First-principles data

Ag5InSn (space group C2/c), neutral Sn-on-In antisite, 28-atom cell, from the pure elements
functional: DFT (r2SCAN)
formation enthalpy: 0.4 eV

orthorhombic Rb3TaS2Se2 (space group No. 42), neutral vacancy on the Se sublattice, 32 atoms per supercell, pure elements as reference
functional: hybrid DFT (HSE06)
remark: doubtful: it includes the strain energy of another functional's geometry
formation enthalpy: 4.1 eV

orthorhombic WAl3 (space group No. 25), neutral vacancy on the Al sublattice (site 3 of 3), in the aluminum-rich limit, using a cell of 32 atoms
functional: rev-vdW-DF2
remark: doubtful: it includes the strain energy of another functional's geometry
formation enthalpy: 1.8 eV

tetragonal ScPd5S (space group No. 123), neutral vacancy on the S sublattice, 28 atoms per supercell, pure elements as reference
functional: MS-B86bl
remark: doubtful: it includes the strain energy of another functional's geometry
formation enthalpy: 1.1 eV

tetragonal Li2MgTiO4 (space group No. 119), neutral interstitial Li, 40 atoms per supercell, pure elements as reference
functional: DFT (r2SCAN)
formation enthalpy: 0.4 eV

orthorhombic Hf5Ti5Ge6 (space group No. 38), neutral vacancy on the Ge sublattice (site 3 of 4), 32 atoms per supercell, pure elements as reference
functional: r2SCAN+SOC
remark: doubtful: it includes the strain energy of another functional's geometry
formation enthalpy: 4.2 eV

tetragonal Ca2Pt3CuAl4 (space group No. 115), neutral antisite Ca on the Pt sublattice (4-fold site), 30 atoms per supercell, pure elements as reference
functional: DFT (r2SCAN)
formation enthalpy: 3.9 eV

rhombohedral RbNa2Au3Bi2 (space group No. 166), neutral vacancy on the Na sublattice, 32 atoms per supercell, pure elements as reference
functional: hybrid DFT (HSE06)
remark: doubtful: it includes the strain energy of another functional's geometry
formation enthalpy: 1.5 eV

tetragonal Ta3Mo5 (space group No. 107), neutral antisite Mo on the Ta sublattice (next to 10 Mo and 4 Ta), in the molybdenum-rich limit, using a cell of 32 atoms
functional: hybrid DFT (HSE06)
remark: doubtful: it includes the strain energy of another functional's geometry
formation enthalpy: -0.4 eV

tetragonal SrPd2SiAs (space group No. 107), neutral interstitial Pd, 25 atoms per supercell, pure elements as reference
functional: DFT (r2SCAN)
formation enthalpy: 1.7 eV

TiTa5Nb2 (space group I4/mmm), neutral Ta-on-Nb antisite, 32-atom cell, from the pure elements
functional: DFT (PBEsol)
formation enthalpy: 0.0 eV

trigonal HfTa2NbN4 (space group No. 156), neutral vacancy on the Ta sublattice (site 2 of 2), 32 atoms per supercell, pure elements as reference
functional: DFT (r2SCAN)
formation enthalpy: 2.1 eV

monoclinic SrP4 (space group No. 14), neutral vacancy on the P sublattice (4-fold site), in the phosphorus-rich limit, using a cell of 30 atoms
functional: DFT (PBEsol)
formation enthalpy: 1.2 eV

NbMo3C2N2 (space group P-6m2), neutral N vacancy, 32-atom cell, from the pure elements
functional: mBEEF
remark: doubtful: it includes the strain energy of another functional's geometry
formation enthalpy: 3.0 eV

orthorhombic HfCoSi (space group No. 62), neutral interstitial Co, 24 atoms per supercell, pure elements as reference
functional: DFT-LDA
remark: doubtful: it includes the strain energy of another functional's geometry
formation enthalpy: 1.5 eV

hexagonal Ti2MoC2Si (space group No. 186), neutral antisite Si on the C sublattice (next to 3 Mo and 3 Ti), 48 atoms per supercell, pure elements as reference
functional: DFT-LDA
remark: doubtful: it includes the strain energy of another functional's geometry
formation enthalpy: 2.4 eV

monoclinic Ge5Si7 (space group No. 6), neutral vacancy on the Ge sublattice (site 2 of 5), in the silicon-rich limit, using a cell of 24 atoms
functional: hybrid DFT (HSE06)
remark: doubtful: it includes the strain energy of another functional's geometry
formation enthalpy: 3.3 eV

tetragonal Rh3Pd (space group No. 139), neutral vacancy on the Rh sublattice (site 2 of 2), in the palladium-rich limit, using a cell of 32 atoms
functional: SevenNet-l3i5 (machine-learned potential)
formation enthalpy: 0.8 eV

tetragonal Ca2Rh3NiGa4 (space group No. 115), neutral antisite Ga on the Rh sublattice (4-fold site), 30 atoms per supercell, pure elements as reference
functional: rev-vdW-DF2
remark: doubtful: it includes the strain energy of another functional's geometry
formation enthalpy: 1.2 eV

tetragonal La4Pt (space group No. 87), neutral H interstitial defect, 25 atoms per supercell, pure elements as reference
functional: r2SCAN+D3(BJ)-ATM
formation enthalpy: -0.8 eV

tetragonal Sr2Pd3AgBi4 (space group No. 115), neutral interstitial Ag, 30 atoms per supercell, pure elements as reference
functional: r2SCAN+D3(BJ)-ATM+SOC
remark: doubtful: it includes the strain energy of another functional's geometry
formation enthalpy: 0.8 eV

trigonal Hf3Zr2S9Se (space group No. 156), neutral vacancy on the S sublattice (site 5 of 9), 45 atoms per supercell, pure elements as reference
functional: r2SCAN+D3(BJ)
formation enthalpy: 3.9 eV

LiSrZnF6 (space group P312), neutral Li interstitial, 27-atom cell, from the pure elements
functional: hybrid DFT (HSE06)
remark: doubtful: it includes the strain energy of another functional's geometry
formation enthalpy: -7.2 eV

cubic Nb3W5 (space group No. 229), neutral vacancy on the W sublattice (next to 6 Nb and 2 W), in the niobium-rich limit, using a cell of 32 atoms
functional: MACE-MPA-0 (machine-learned potential)
formation enthalpy: 3.0 eV

RhNiZn2 (space group Fm-3m), neutral Zn vacancy, 32-atom cell, from the pure elements
functional: PET-OMat-S (machine-learned potential)
formation enthalpy: 2.4 eV

rhombohedral Ga3Al4P4As3 (space group No. 160), neutral vacancy on the Ga sublattice (site 3 of 3), 42 atoms per supercell, pure elements as reference
functional: r2SCAN+D3(BJ)-ATM
remark: doubtful
formation enthalpy: 4.1 eV

triclinic Zr2TiGeO8 (space group No. 1), neutral antisite Ge on the Zr sublattice (site 1 of 2), 36 atoms per supercell, pure elements as reference
functional: DFT (r2SCAN)
formation enthalpy: 6.2 eV

rhombohedral AgNCO (space group No. 148), neutral antisite C on the N sublattice, 24 atoms per supercell, pure elements as reference
functional: DFT (PBEsol)
formation enthalpy: 0.8 eV

Ni5Cu3In4 (space group P2/m), neutral Cu vacancy (next to 2 Cu, 4 In and 6 Ni), 24-atom cell, from the pure elements
functional: PET-OMat-S (machine-learned potential)
formation enthalpy: 0.7 eV

SnGe2Si3N8 (space group Imm2), neutral N vacancy (next to 1 Ge and 3 Si), 28-atom cell, from the pure elements
functional: DFT-LDA
remark: doubtful: it includes the strain energy of another functional's geometry
formation enthalpy: 4.6 eV

ZrPdIn2 (space group P4/mmm), neutral Zr-on-Pd antisite, 32-atom cell, from the pure elements
functional: DFT (PBEsol)
formation enthalpy: 1.6 eV

MnFe4Co2Ni (space group I4/mmm), neutral Mn-on-Ni antisite, 32-atom cell, from the pure elements
functional: PET-OMat-S (machine-learned potential)
formation enthalpy: -0.1 eV